DFT results

Task: estimate the rev-vdW-DF2 result for monoclinic AlSe in Cm.
Answer: calculated VBM–CBM gap 1.1 eV

Q: What does r2SCAN+rVV10 give for Au substituting for Co (next to 4 Al, 4 Co and 4 Ta) in TaNbCo3Al3 in P4mm (1 in 12) (remark: doubtful: it includes the strain energy of another functional's geometry)?
A: The energy of substitution is -0.1 eV.